Calculated properties

At the r²SCAN+rVV10 level, the reaction AlCl3(PMe3)* + 3 H* (on O) → Al vacancy holding 3 H + AlCl3(PMe3)(g) at a top Al atom (originally bonded to 3 O) on bare alpha-Al₂O₃(0001) (1.37 nm² cell) (remark: not checked against measurements; a state may be metastable) shows a desorption energy (E_des) of the etch product of 2.89 eV.